Computed values

## Ba7Al4Si9 (Fmm2, #42)
r²SCAN results
worst-axis resistivity scaling figure of merit ρ_0 × λ: 137 ×10⁻¹⁶ Ω m²

## Fe3Co (Pmma)
r²SCAN results
worst-axis resistivity scaling figure of merit ρ_0 × λ: 12.1 ×10⁻¹⁶ Ω m²
degree of spin polarization of the current: 68 %

## Ni5AlTe2 (I4/mmm, #139)
r2SCAN+rVV10 results
worst-axis resistivity scaling figure of merit ρ_0 × λ: 110 ×10⁻¹⁶ Ω m²

## CoGaAsO (P4/nmm, #129)
r²SCAN results
worst-axis resistivity scaling figure of merit ρ_0 × λ: 76.7 ×10⁻¹⁶ Ω m²

## LaPtAl2 (Cmcm)
r²SCAN results
worst-axis resistivity scaling figure of merit ρ_0 × λ: 26.0 ×10⁻¹⁶ Ω m²

## Hf2Ni3Al9 (C2/c, #15)
r²SCAN results
worst-axis resistivity scaling figure of merit ρ_0 × λ: 41.6 ×10⁻¹⁶ Ω m²

## Zr4CS5 (C2/m, #12)
r²SCAN results
worst-axis resistivity scaling figure of merit ρ_0 × λ: 54.9 ×10⁻¹⁶ Ω m²

## FeV2S4 (C2/m)
r²SCAN results
worst-axis resistivity scaling figure of merit ρ_0 × λ: 468 ×10⁻¹⁶ Ω m²

## Hf5AuSb3 (P63/mcm)
r²SCAN results
worst-axis resistivity scaling figure of merit ρ_0 × λ: 35.1 ×10⁻¹⁶ Ω m²

## Pt6Cu5B (Immm)
r²SCAN results
worst-axis resistivity scaling figure of merit ρ_0 × λ: 13.1 ×10⁻¹⁶ Ω m²

## La2RhIrAs2O2 (P-4m2, #115)
r²SCAN results
worst-axis resistivity scaling figure of merit ρ_0 × λ: 661 ×10⁻¹⁶ Ω m²

## Sr2Pt4InSn3 (P-4m2, #115)
r²SCAN results
worst-axis resistivity scaling figure of merit ρ_0 × λ: 33.2 ×10⁻¹⁶ Ω m²